Computed values

According to r2SCAN, an O atom (bonded to 2 In and 1 Zn at 1.89 to 2.11 Å) in a-InGaZnO4 at a low density of 5.53 g/cm³ (no defects, quench #8) (remark: such values missed their lab check; a learned potential made the glass) has a ¹⁷O QCC (C_Q) of 4.11 MHz and an asymmetry ηQ of the quadrupole coupling tensor of 0.84. According to transition-state theory on r²SCAN+rVV10, the reaction [C4H10O3P]* + Ru(tmm)(CO)3 → [C4H10O3P]Ru(tmm)(CO)2* + CO (Ru(tmm)(CO)3 = tricarbonyl(trimethylenemethane)ruthenium) at a full inhibitor layer of butylphosphonic acid (bound by BuPO3H2 + OH* → PC4H10O3* + H2O; 3.4 per nm²) on amorphous SiO2 with 4.1 OH per 100 Å² of surface (at a gas pressure of 10 Pa, in a 1.45 nm² simulation cell) (remark: not checked against measurements; one patch of a glass that a learned potential made; the slab has a lower form; with estimated vibrations) has a kB T² d ln k_des/dT for the gaseous product at 250 °C of 0.32 eV, a log10 of the product desorption prefactor in s⁻¹ (250 °C) of 15.1 and a log10 of the rate coefficient for desorption of the gaseous product in s⁻¹ at 250 °C of 12.0.